First-principles data

r²SCAN+D3(BJ) predicts that ScSb2Se2S2Br (C2/m, No. 12) has a shortest distance from Se to its first shell of neighbours of 2.677 Å and a longest distance from Se to its first shell of neighbours of 2.701 Å.
r2SCAN meta-GGA predicts that Rb2SeCl4IBr (I4mm, No. 107) (+1.5% shear strain between [100] and [001]) has a shortest distance from Se to its first shell of neighbours of 2.422 Å and a longest distance from Se to its first shell of neighbours of 2.760 Å.